First-principles data

Q: What does r2SCAN+rVV10 give for the reaction Si-O + CH3OH → Si-OCH3 + H-O of one molecule with one Si-O bond in Si2N2O with an amorphous structure (pre-reactive complex for attack on Si with 3 O and 1 N neighbours, at one 1.63 Å bond chosen for a low-lying transition state, the departing O joined to 2 Si at 122° to the bond) (remark: a learned potential made the glass)?
A: The partial charge of the attacked silicon from Bader analysis is 3.22 e, the partial charge (Bader) on the leaving O is -1.62 e, the AIM charge on the oxygen atom from the reactant molecule is -1.32 e and the Bader charge of the transferred hydrogen is 0.68 e.

Q: What does r2SCAN+rVV10 give for the reaction Si-Si + NH3 → Si-NH2 + H-Si of one molecule with one Si-Si bond in amorphous SiOₓ with x = 1.75 (modelled as Si40O70) (at one 2.3 Å bond picked for a low product, with the attacked Si bonded to 3 O and 1 Si, and the leaving Si to 3 O and 1 Si at angles of 110°, 110° and 111° to the bond, at the transition state) (remark: the glass is a bond-switching model; other bonds change too)?
A: The partial charge of the attacked silicon from Bader analysis is 3.12 e, the partial charge (Bader) on the leaving Si is 2.62 e, the AIM charge on the nitrogen atom from the reactant molecule is -1.45 e and the Bader charge of the transferred hydrogen is -0.32 e.

Task: estimate the r2SCAN+rVV10 result for the reaction Si-O + H2 → Si-H + H-O of one molecule with one Si-O bond in densified a-SiO2 (one 1.63 Å bond taken as typical, in a 131° Si–O–Si linkage with 4 O on the attacked Si and 2 Si on the leaving-group O, reactant state with the molecule nearby) (remark: the glass is a bond-switching model).
Answer: partial charge of the attacked silicon from Bader analysis 3.26 e, partial charge (Bader) on the leaving O -1.63 e, partial charge (Bader) on the attacking H of the molecule 0.00 e and Bader charge of the transferred hydrogen 0.00 e

Q: What does r2SCAN+rVV10 give for the reaction Si-C + H2 → Si-H + H-C of one molecule with one Si-C bond in Si46N32C26H28 model of a-SiCN:H at 21 at% H (in the reacted structure, from one site chosen for its low-lying saddle point, scissile bond 2.09 Å, target Si with a first shell of 2 N and 2 C, leaving C with 1 H and 3 Si at 101°, 111° and 129° to the scissile bond) (remark: the glass is a bond-switching model)?
A: The partial charge of the attacked silicon from Bader analysis is 2.93 e, the partial charge (Bader) on the leaving C is -1.46 e, the partial charge (Bader) on the attacking H of the molecule is -0.67 e and the Bader charge of the transferred hydrogen is 0.09 e.

Task: estimate the r2SCAN+rVV10 result for the reaction Si-N + CH3OH → Si-OCH3 + H-N of one molecule with one Si-N bond in Si40O40N18C10H14 model of amorphous SiOCN with 11 at.% hydrogen (at one 1.75 Å bond picked for a low product, with the attacked Si bonded to 2 O and 2 N, and the leaving N to 3 Si at angles of 125° and 126° to the bond, at the transition state) (remark: the glass is a bond-switching model).
Answer: partial charge of the attacked silicon from Bader analysis 3.18 e, partial charge (Bader) on the leaving N -2.14 e, AIM charge on the oxygen atom from the reactant molecule -1.30 e and Bader charge of the transferred hydrogen 0.53 e

Q: What does r2SCAN+rVV10 give for the reaction Si-O + CH3OH → Si-OCH3 + H-O of one molecule with one Si-O bond in La2Si2O7 with an amorphous structure (at one 1.63 Å bond picked for a low transition state and for a low product, with the attacked Si bonded to 4 O, and the leaving O to 1 Si and 2 La at angles of 100° and 130° to the bond, before the molecule comes) (remark: a learned potential made the glass)?
A: The partial charge of the attacked silicon from Bader analysis is 3.22 e and the partial charge (Bader) on the leaving O is -1.53 e.

Q: What does r2SCAN+rVV10 give for the reaction Si-O + H2 → Si-H + H-O of one molecule with one Si-O bond in amorphous SiO_x (x = 1.5) in a supercell of composition Si44O66 (TS structure for a 1.6 Å scissile bond chosen as representative, where the attacked silicon has 4 O ligands and the leaving oxygen binds 2 Si at 156° to the bond) (remark: the glass is a bond-switching model; the attacked bond doesn't fully break; a higher saddle may lie on the way)?
A: The partial charge of the attacked silicon from Bader analysis is 3.22 e, the partial charge (Bader) on the leaving O is -1.54 e, the partial charge (Bader) on the attacking H of the molecule is -0.61 e and the Bader charge of the transferred hydrogen is 0.57 e.

Q: What does r2SCAN+rVV10 give for the reaction Si-Si + H2 → Si-H + H-Si of one molecule with one Si-Si bond in Si52N56H16 supercell representing Si-rich amorphous SiN:H with 13 at% H (at one 2.43 Å bond picked as typical, with the attacked Si bonded to 1 H, 2 N and 1 Si, and the leaving Si to 3 N and 1 Si at angles of 91°, 98° and 145° to the bond, before the molecule comes) (remark: the glass is a bond-switching model)?
A: The partial charge of the attacked silicon from Bader analysis is 2.26 e and the partial charge (Bader) on the leaving Si is 2.22 e.